Computed values

Calculations on Ir<sub>4</sub>SiP (P4/mmm, tetragonal) with r²SCAN yield a root-mean-square Fermi velocity of 0.81 ×10⁶ m/s, an electron–phonon coupling-weighted log-average phonon energy ħω_log of 16 meV, an Allen–Dynes root-mean-square phonon frequency ω<sub>2</sub> of 22 meV, a product λ⟨ω²⟩ of electron-phonon coupling strength and mean-square phonon energy of 190 meV², a phonon energy at which the cumulative electron-phonon coupling λ(ω) reaches half its total of 17 meV and an energy of the highest-frequency phonon mode of 51 meV.
With PBEsol + SOC, we obtain for Sc<sub>4</sub>HfN<sub>4</sub> (R-3m, rhombohedral) a root-mean-square Fermi velocity of 0.44 ×10⁶ m/s, an electron–phonon coupling-weighted log-average phonon energy ħω_log of 40 meV, an Allen–Dynes root-mean-square phonon frequency ω<sub>2</sub> of 47 meV, a product λ⟨ω²⟩ of electron-phonon coupling strength and mean-square phonon energy of 740 meV², a phonon energy at which the cumulative electron-phonon coupling λ(ω) reaches half its total of 40 meV and an energy of the highest-frequency phonon mode of 73 meV.
Calculations on Nb3Rh (Pm-3n) with r²SCAN yield a root-mean-square Fermi velocity of 0.44 ×10⁶ m/s, an electron–phonon coupling-weighted log-average phonon energy ħω_log of 18 meV, an Allen–Dynes root-mean-square phonon frequency ω<sub>2</sub> of 19 meV, a product λ⟨ω²⟩ of electron-phonon coupling strength and mean-square phonon energy of 150 meV², a phonon energy at which the cumulative electron-phonon coupling λ(ω) reaches half its total of 17 meV and an energy of the highest-frequency phonon mode of 36 meV.
Calculations on ThRhSi<sub>3</sub> (I4mm, tetragonal) with PBEsol + SOC yield a root-mean-square Fermi velocity of 0.54 ×10⁶ m/s, an electron–phonon coupling-weighted log-average phonon energy ħω_log of 19 meV, an Allen–Dynes root-mean-square phonon frequency ω<sub>2</sub> of 26 meV, a product λ⟨ω²⟩ of electron-phonon coupling strength and mean-square phonon energy of 240 meV², a phonon energy at which the cumulative electron-phonon coupling λ(ω) reaches half its total of 18 meV and an energy of the highest-frequency phonon mode of 52 meV.
Calculations on Rh3Pb2Se2 (R-3m) with PBEsol + SOC yield a root-mean-square Fermi velocity of 0.35 ×10⁶ m/s, an electron–phonon coupling-weighted log-average phonon energy ħω_log of 9.9 meV, an Allen–Dynes root-mean-square phonon frequency ω<sub>2</sub> of 14 meV, a product λ⟨ω²⟩ of electron-phonon coupling strength and mean-square phonon energy of 100 meV², a phonon energy at which the cumulative electron-phonon coupling λ(ω) reaches half its total of 8.4 meV and an energy of the highest-frequency phonon mode of 34 meV.
With r²SCAN, we obtain for LaPd<sub>2</sub>In (P6<sub>3</sub>/mmc, hexagonal) a root-mean-square Fermi velocity of 0.62 ×10⁶ m/s, an electron–phonon coupling-weighted log-average phonon energy ħω_log of 9.6 meV, an Allen–Dynes root-mean-square phonon frequency ω<sub>2</sub> of 11 meV, a product λ⟨ω²⟩ of electron-phonon coupling strength and mean-square phonon energy of 47 meV², a phonon energy at which the cumulative electron-phonon coupling λ(ω) reaches half its total of 9.8 meV and an energy of the highest-frequency phonon mode of 21 meV.
With r²SCAN, we obtain for rock-salt LaS a root-mean-square Fermi velocity of 0.74 ×10⁶ m/s, an electron–phonon coupling-weighted log-average phonon energy ħω_log of 14 meV, an Allen–Dynes root-mean-square phonon frequency ω<sub>2</sub> of 18 meV, a product λ⟨ω²⟩ of electron-phonon coupling strength and mean-square phonon energy of 130 meV², a phonon energy at which the cumulative electron-phonon coupling λ(ω) reaches half its total of 12 meV and an energy of the highest-frequency phonon mode of 32 meV.
Calculations on θ-CuAl<sub>2</sub> with r²SCAN yield a root-mean-square Fermi velocity of 1.16 ×10⁶ m/s, an electron–phonon coupling-weighted log-average phonon energy ħω_log of 21 meV, an Allen–Dynes root-mean-square phonon frequency ω<sub>2</sub> of 26 meV, a product λ⟨ω²⟩ of electron-phonon coupling strength and mean-square phonon energy of 280 meV², a phonon energy at which the cumulative electron-phonon coupling λ(ω) reaches half its total of 25 meV and an energy of the highest-frequency phonon mode of 41 meV.